## hydroxylated (101) surface of α-cristobalite SiO₂ with 4.9 single silanol groups nm⁻², etch step (*NH)2(*O)SiF + H(g) → (*NH)(*O)SiHF + *NH• (H• breaking the Si-N back bond, from the Si side; NH in place of two of the site's O neighbours), 1.63 nm² cell
rev-vdW-DF2//r²SCAN+rVV10 results
remark: r2SCAN+rVV10 missed its lab check on barriers; semilocal DFT tends to lower or remove radicals' barriers; the product is barely a minimum
barrier height for the reverse reaction: 0.02 eV